DFT results

## Mn2CrSbS6 in C2/c
r2SCAN+U+rVV10 results
V/N: 20.6 Å³ per atom